r2SCAN predicts that an O atom (bonded to 3 In and 1 Zn; 2.77 Å from the defect) (the highest in shift of 3 such) at interstitial H (charge -1; as H on metal; nearest metals In at 2.0 Å, In at 2.0 Å, Zn at 2.4 Å, Zn at 2.8 Å and In at 3.6 Å) in amorphous In-Ga-Zn oxide (In:Ga:Zn = 5:1:3) (remark: not checked against measurements; a learned potential made the glass; usually not the lowest form at this charge; without the cell's charged background, about 0.2 eV higher per unit of positive charge; with the core hole its sign may differ) has an O 1s XPS binding energy shift (initial-state approximation) referenced to the mean of all O sites in the defect-free film of 0.09 eV and a change in the atom's initial-state O 1s binding energy on introducing the defect of 0.00 eV.